Formula  Space group  Case  Functional  Remark  Result
hexagonal Sr4Nb2O9  P63/m, No. 176  -  r2SCAN meta-GGA  -  shear modulus 43 GPa; Young's modulus E 113 GPa
orthorhombic LiGeSbSe3  Pmn21, No. 31  -  r2SCAN+rVV10  -  V/N 23 A^3/atom
rhombohedral Ca2SeI2  R-3m, No. 166  -  HSE06+D3  -  V/N 32 A^3/atom
tetragonal AgGa5Se8 (001)  P-42m, No. 111  -  r2SCAN+rVV10  -  electron affinity (semilocal DFT) 4.28 eV; semilocal ionisation potential IP = E_vac − EV 5.19 eV
monoclinic Sr3Ga2O6  P21/c, No. 14  -  r2SCAN meta-GGA  -  bulk modulus B 69 GPa
TmRuSn2  Cmcm  -  r2SCAN meta-GGA  4f moments left out  net magnetic moment μ 0.0 μB per atom
orthorhombic Er7Ni2Te2  Imm2, No. 44  -  r2SCAN+rVV10  4f moments left out; the magnetic order is undecided  net magnetic moment μ 0.0 μB per atom
trigonal Fe2Co3Ge  P-3m1, No. 164  -  r2SCAN meta-GGA  -  V/N 12 A^3/atom
monoclinic Be2Sn2As3P  C2, No. 5  -  r2SCAN+rVV10  -  net magnetic moment μ 0.0 μB per atom
monoclinic TaCo2B2  C2/m, No. 12  -  r2SCAN meta-GGA  -  net magnetic moment μ 0.0 μB per atom
cubic Lu3Al5O12 (LuAG)  Ia-3d, No. 230  interstitial Sc (Sc(i))  the study of a defect (r2SCAN, against HSE06's band edges)  -  ΔHf of the defect at EF = E_VBM + Eg/2 in its most favorable growth limit 2.41 eV; interstitial formation energy at mid-gap (elemental reference) 1.02 eV; ΔHf of the defect at EF = E_VBM + Eg/2 on its energetically preferred site, in its most favorable growth limit 2.41 eV
Tl4SnI6  P4/mnc  -  HSE06 hybrid DFT  -  theoretical minimum direct band gap 2.40 eV; theoretical E_gap with SO coupling 1.56 eV
tetragonal NiIr3 (112)  I4/mmm, No. 139  NM calculation  r2SCAN meta-GGA  -  γ_surf 2.4 J/m2
orthorhombic Sc12Ni5Al (100)  Immm, No. 71  NM calculation  r2SCAN meta-GGA  -  γ_surf 1.3 J/m2
hexagonal Nb3AsSe3  P63/m, No. 176  -  r2SCAN meta-GGA  -  V/N 22 A^3/atom
monoclinic Ga3AlN4  Pm, No. 6  -  the study of doping limits (r2SCAN, against HSE06's band edges)  -  n-type pinning energy below the CBM -0.84 eV; lowest Fermi level attainable by p-type doping, referenced to the VBM 0.26 eV